According to HSE06, the vacancy-F pair (V_{O}–F_{O}) in o-HfO2 (Pca21) has a (3+/2+) thermodynamic transition level above the valence band edge of 3.61 eV, a (3+/2+) thermodynamic transition level below the conduction band edge of 2.47 eV, a (2+/+) thermodynamic transition level above the valence band edge of 3.74 eV, a (2+/+) thermodynamic transition level below the conduction band edge of 2.35 eV, a (+/0) thermodynamic transition level above the valence band edge of 5.08 eV and a (+/0) thermodynamic transition level below the conduction band edge of 1.01 eV. According to HSE06, Mg on Sc's site next to N on O's site in cubic Sc2O3 (Ia-3) has a (3+/2+) thermodynamic transition level above the valence band edge of 1.23 eV, a (3+/2+) thermodynamic transition level below the conduction band edge of 4.46 eV, a (2+/+) thermodynamic transition level above the valence band edge of 2.17 eV, a (2+/+) thermodynamic transition level below the conduction band edge of 3.52 eV, a (+/0) thermodynamic transition level above the valence band edge of 2.21 eV and a (+/0) thermodynamic transition level below the conduction band edge of 3.49 eV. According to HSE06, Si on Al's site in ZnAlSbTe (R3m) (remark: further charges may be stable) has a (+/-) thermodynamic transition level above the valence band edge of 1.67 eV and a (+/-) thermodynamic transition level below the conduction band edge of 0.38 eV. According to HSE06, a substitutional Cl impurity at the O site in monoclinic LaNbO4 (site (0.24, 0.47, 0.18), multiplicity 8, Wyckoff letter f) (remark: further charges may be stable) has a (+/0) thermodynamic transition level above the valence band edge of 3.98 eV and a (+/0) thermodynamic transition level below the conduction band edge of 1.38 eV.